| crystal | space group | system | theory | remark | result | lab value |
|---|---|---|---|---|---|---|
| HfGeO4 | Pnc2 | - | SevenNet-0 (machine-learned potential) | - | frequency of the lowest Γ-point optical mode (negative values denote imaginary frequencies) 98.91 cm-1 | - |
| Co2ZrSi2 | I4/mmm | +3% (001) biaxial strain | DFT (LDA) | - | electronic density of states at the Fermi level N(E_F) 0.730 states/eV per atom | - |
| WO2 | P63/mmc | - | PBE+D3(BJ) | - | hole effective mass (harmonic mean over directions) 0.458 m_e; shear modulus (VRH average) 61.27 GPa; Hill Young's modulus E_H 154.9 GPa; C11 526.2 GPa; C12 174.2 GPa | - |
| BiRu2AsO6 | R3 | - | MACE-MPA-0 (machine-learned potential) | doubtful: it relaxed to a cell whose proportions differ from the given one's by over 8% | frequency of the lowest Γ-point optical mode (negative values denote imaginary frequencies) 97.20 cm-1 | - |
| Sb3O7F | Cmmm | -1% (010) biaxial strain | PET-OMat-S (machine-learned potential) | - | total energy per atom referenced to zero strain 3.769 meV atom⁻¹; avg. in-plane stress (+ = tension) -4.917 GPa | - |
| W3Mo3B2P2 | Amm2 | - | PET-MAD-S 1.6 (machine-learned potential) | without LO-TO splitting | highest-frequency Γ mode without LO–TO splitting 641 cm-1 | - |
| YGe2NbO8 | I-4 | - | HSE06@PBE | - | calculated E_g 4.93 eV | - |
| CuScOS | R3m | lattice parameters set to CuInOS values | DFT (PBEsol) | - | ⟨d_NN⟩ 2.139 angstrom; average distance from the Sc site to its 3 nearest neighbors 2.108 angstrom | - |
| InGa5N6 | Cm | - | DFT (PBEsol) | - | calculated min. direct gap 1.201 eV | - |
| MgCu2-type SrAl2 | Fd-3m | - | DFT (r2SCAN) | - | formation enthalpy -0.29 eV per atom | - |
| Eu8CoGa3 | P63mc | - | PBE+U | - | highest spin magnetic moment among all atomic sites 6.830 μB | - |
| ScZrTaV | Pmm2 | - | DFT (PBEsol) | - | atomic volume 18.5 Å³ per atom | - |
| 1T-SnSe2 | - | - | DFT (LDA) | doubtful: the gap is so narrow that the bands may be crossed or inverted | calculated E_g 0.14 eV | band gap = 1.0 eV |
| AgAlSSe | R3m | - | LAK | - | calculated E_g 0.39 eV | - |
| La2RuAlO6 | P4/mmm | - | LAK | doubtful: it includes the strain energy of another functional's geometry | formation enthalpy -2.98 eV per atom | - |
| Fe3Co2Ni | Cmmm | - | EAM (force field) | doubtful: it relaxed to a cell whose proportions differ from the given one's by over 8% | shear modulus (VRH average) 59.16 GPa; Hill Young's modulus E_H 158.8 GPa | - |
| HSnPO3 | - | sheet | DFT (r2SCAN) | - | unit cell dimension a 4.610 angstrom; lattice parameter b 6.243 angstrom; height difference Δz between the highest and lowest atoms 4.675 angstrom; shortest bond length from Sn to its first coordination sphere 2.115 angstrom; maximum first-shell bond length around tin 2.170 angstrom | - |
| LaYNi2O6 | P4/mmm | - | DFT (LDA) | - | density of states within about 0.2 eV of the Fermi energy 0.276 states/eV per atom | - |
| IrCu2 | P-3m1 | -4.5% (0001) biaxial strain | DFT (PBEsol) | - | atomic volume 11.8 Å³ per atom | - |
| defect chalcopyrite CdGa2Se4 | I-4 | - | DFT (PBEsol) | - | calculated E_g 1.38 eV | band gap = 2.43 eV (defect chalcopyrite, 298 K) |
| PrCr4C4 | P42/n | - | DFT (PBE) | - | atomic volume 10.6 Å³ per atom | - |
| Sc2PbSnO6 | P4/mmm | - | DFT (LDA) | doubtful | density of states within about 0.2 eV of the Fermi energy 0.711 states/eV per atom | - |
| Heusler VFe2Al | - | under uniaxial strain of -4.5% in the [001] direction | PET-OMat-S (machine-learned potential) | - | frequency of the lowest Γ-point optical mode (negative values denote imaginary frequencies) 238.3 cm-1 | - |
| ScTi6Ta | P-6m2 | - | DFT (PBEsol) | - | formation enthalpy 0.06 eV per atom | - |